Computed values

Crystal & Space group & System & Method & Result \\
\hline
CrFe3 & #59 & - & MACE-MPA-0 (machine-learned potential) & enthalpy of formation 0.08 eV per atom \\
Cu6ZnGa & #187 & - & DFT-r2SCAN & N(E) within ~0.2 eV of EF 0.304 states/eV per atom \\
Te2Se & #160 & at 0.5 GPa & M06-SX & calculated Eg 0.96 eV \\
Ta2N & #162 & +2.4% uniaxial strain along [1-100] & DFT-r2SCAN & mean atomic volume 13.4 Å³/atom \\